* cuprite-type Ag2O (Pn-3m), neutral Ag vacancy, 48-atom cell, Ag-rich: DFT-LDA defect formation energy 0.52 eV
* HgCd₂F₆(100) surface (No. 71), film 7.7 angstroms in thickness: DFT (PBEsol) electron affinity (EA) 5.37 eV
* SbBN₂ (No. 156), S on the N site (site 4 of 4), substituted fraction x = 1/16: rev-vdW-DF2 length of lattice vector a 2.923 angstrom, average nearest-neighbor distance at the 3-coordinate dopant site 1.989 angstrom, per-atom volume change ΔV/V_0 0.085 %
* CsRbPdCl6 (F-43m): DFT (r2SCAN) average electron effective mass 0.80 m0